First-principles data

## Ag3O (space group P-31m)
PBEsol results
ratio of the highest to the lowest resistivity by direction: 1.73
phonon-limited resistivity at 300 K along the best direction: 26.45 μΩ cm
resistivity at 300 K of a square wire 8 nm wide: 62.5 μΩ cm

## Ti3VSn2N2 (space group P3m1)
PBEsol results
ratio of the highest to the lowest resistivity by direction: 2.77
phonon-limited resistivity at 300 K along the best direction: 16.63 μΩ cm
resistivity at 300 K of a square wire 8 nm wide: 24.4 μΩ cm

## rhombohedral YSc2ZrN4 (space group R3m)
PBEsol results
ratio of the highest to the lowest resistivity by direction: 1.54
phonon-limited resistivity at 300 K along the best direction: 16.77 μΩ cm
resistivity at 300 K of a square wire 8 nm wide: 36.6 μΩ cm

## NbBe (space group Cmcm)
PBEsol results
ratio of the highest to the lowest resistivity by direction: 1.78
phonon-limited resistivity at 300 K along the best direction: 21.94 μΩ cm
resistivity at 300 K of a square wire 8 nm wide: 28.1 μΩ cm
Drude lifetime of the electrons at 300 K: 5.9 fs
plasma energy in PBEsol: 5.36 eV
phonon-limited resistivity at 77 K by Ziman's formula: 4.25 μΩ cm

## trigonal Lu2SnI2 (space group P-3m1)
PBEsol results
ratio of the highest to the lowest resistivity by direction: 16.39
phonon-limited resistivity at 300 K along the best direction: 60.54 μΩ cm

## hexagonal HfAuZn (space group P63/mmc)
PBEsol results
ratio of the highest to the lowest resistivity by direction: 2.12
phonon-limited resistivity at 300 K along the best direction: 19.29 μΩ cm
resistivity at 300 K of a square wire 8 nm wide: 29.3 μΩ cm

## RbBi2 (space group Fd-3m)
PBEsol results
ratio of the highest to the lowest resistivity by direction: 1.00
phonon-limited resistivity at 300 K along the best direction: 32.12 μΩ cm
resistivity at 300 K of a square wire 8 nm wide: 52.1 μΩ cm

## hexagonal ScCuSn (space group P63mc)
PBEsol results
ratio of the highest to the lowest resistivity by direction: 2.77
phonon-limited resistivity at 300 K along the best direction: 14.97 μΩ cm
resistivity at 300 K of a square wire 8 nm wide: 50.5 μΩ cm

## hexagonal Ti3Ir2Ga3 (space group P-62m)
PBEsol results
ratio of the highest to the lowest resistivity by direction: 1.71
phonon-limited resistivity at 300 K along the best direction: 55.65 μΩ cm
resistivity at 300 K of a square wire 8 nm wide: 71.1 μΩ cm

## orthorhombic HfTiSi4 (space group Amm2)
PBEsol results
ratio of the highest to the lowest resistivity by direction: 2.94
phonon-limited resistivity at 300 K along the best direction: 14.41 μΩ cm
resistivity at 300 K of a square wire 8 nm wide: 36.6 μΩ cm

## cubic Ti2Rh6B (space group Fm-3m)
PBEsol results
ratio of the highest to the lowest resistivity by direction: 1.00
phonon-limited resistivity at 300 K along the best direction: 16.02 μΩ cm
resistivity at 300 K of a square wire 8 nm wide: 26.8 μΩ cm
Drude lifetime of the electrons at 300 K: 14.6 fs
plasma energy in PBEsol: 4.58 eV
phonon-limited resistivity at 77 K by Ziman's formula: 2.18 μΩ cm

## Ti2CS (space group P63/mmc)
PBEsol results
ratio of the highest to the lowest resistivity by direction: 1.18
phonon-limited resistivity at 300 K along the best direction: 14.10 μΩ cm
resistivity at 300 K of a square wire 8 nm wide: 42.0 μΩ cm
Drude lifetime of the electrons at 300 K: 42.2 fs
plasma energy in PBEsol: 2.79 eV
phonon-limited resistivity at 77 K by Ziman's formula: 0.67 μΩ cm